First-principles data

[AM05] Pd-Ni-Ga compound Pd3NiGa4 (R3): density of states within about 0.4 eV of the Fermi level = 0.321 states/eV per atom
[HSE06] WMo2Ge4Si2 (Fmm2), substitutional C on the Ge site (next to 4 Ge, 2 Mo, 1 Si and 3 W), C doping level: 25%: density of states within about 0.4 eV of the Fermi level = 0.283 states/eV per atom
[HSE06] Nb4NiAs (niobium nickel arsenide) (P4/mcc): density of states within about 0.4 eV of the Fermi level = 0.579 states/eV per atom
[PBEsol] La-Au-Ga-Al compound LaAuGa2Al4 (P4/mmm), substitutional Hg on the Au site, Hg doping level: 25%: density of states within about 0.4 eV of the Fermi level = 0.284 states/eV per atom
[r2SCAN] W4PtCuAl10 (Fmmm), Ge substituting for Al (next to 6 Al, 1 Cu, 1 Pt and 4 W), 1 in 20: density of states within about 0.4 eV of the Fermi level = 0.241 states/eV per atom
[r2SCAN] Y2CoNi3Ga4 (P-4m2), neutral Ni vacancy (4-fold site), 30-atom cell: density of states within about 0.4 eV of the Fermi level = 0.640 states/eV per atom
[PBEsol] V-Mo-Al compound V6MoAl (Pm-3), substitutional In on the Al site, 1 out of 4: density of states within about 0.4 eV of the Fermi level = 1.050 states/eV per atom
[HSE12s] W-Co-Ni compound WCoNi (C2): density of states within about 0.4 eV of the Fermi level = 0.501 states/eV per atom
[MS-PBEl] Hf2PtGe2 (C2/m), Fe substituting for Pt, 25% Fe: density of states within about 0.4 eV of the Fermi level = 0.447 states/eV per atom
[r2SCAN] Ni-Ag-In compound Ni4AgIn (F-43m), neutral Ag-on-In antisite, 24-atom simulation cell: density of states within about 0.4 eV of the Fermi level = 0.925 states/eV per atom, spin polarisation near the Fermi level = -35.04 %, largest spin moment on one atom = 0.406 μB
[PBEsol] Pd-Cu-Al compound Pd2CuAl (I4/mmm), substitutional Fe on the Pd site, Fe doping level: 10%: density of states within about 0.4 eV of the Fermi level = 0.382 states/eV per atom, spin polarisation near the Fermi level = -29.74 %, net spin moment of the cell = 2.144 μB, largest spin moment on one atom = 2.300 μB
[optB88-vdW] L12 PdCu3, substitutional Y on the Pd site, 1 out of 8: density of states within about 0.4 eV of the Fermi level = 0.338 states/eV per atom
[HISS] Sr-Zn-Ga-Al compound Sr2ZnGa4Al3 (P-4m2), neutral Ga vacancy (site 3 of 3), 30-atom simulation cell: density of states within about 0.4 eV of the Fermi level = 0.219 states/eV per atom
[r2SCAN] ordered Hf0.5Zr0.5NbN2 (P-6m2): density of states within about 0.4 eV of the Fermi level = 0.364 states/eV per atom
[r2SCAN] Y-Co-In compound YCoIn5 (P4/mmm), neutral In-on-Y antisite, 28-atom simulation cell: density of states within about 0.4 eV of the Fermi level = 0.444 states/eV per atom
[r2SCAN+rVV10] Pd2CoNiSb8 (palladium cobalt nickel antimonide) (P-1): density of states within about 0.4 eV of the Fermi level = 0.416 states/eV per atom, energy of mixing from PdNiSb4 and PdCoSb4 in the P21/c structure = -1.516 meV/atom
[PBEsol] Heusler ScCu2Ga (Fm-3m), substitutional Hf on the Sc site, 1 out of 8: density of states within about 0.4 eV of the Fermi level = 0.317 states/eV per atom
[r2SCAN] Y-Ni-Zn compound Y3Ni2Zn (P4/mmm), neutral Ni vacancy, 24-atom simulation cell: density of states within about 0.4 eV of the Fermi level = 0.695 states/eV per atom
[optPBE-vdW] Pd2In (Pnma), Au substituting for Pd (site 1 of 2), 1 in 16: density of states within about 0.4 eV of the Fermi level = 0.369 states/eV per atom
[vdW-DF3-opt1] ordered Ba0.5Ca0.5ZnSn (Imm2): density of states within about 0.4 eV of the Fermi level = 0.319 states/eV per atom
[r2SCAN+rVV10] Ta2NbCN2 (P3m1), substitutional O on the N site (next to 6 Ta), 1 out of 8: density of states within about 0.4 eV of the Fermi level = 0.341 states/eV per atom
[HSE06] Sr3MgP (Pm-3m), As substituting for P, 1 in 8: density of states within about 0.4 eV of the Fermi level = 0.692 states/eV per atom
[SG4] Ir4Cu3O12 (iridium copper oxide) (Im-3): density of states within about 0.4 eV of the Fermi level = 0.791 states/eV per atom
[r2SCAN] Co-Ga compound CoGa2 (P2_1/m), substitutional Al on the Ga site (11-fold site), 1 out of 24: density of states within about 0.4 eV of the Fermi level = 0.370 states/eV per atom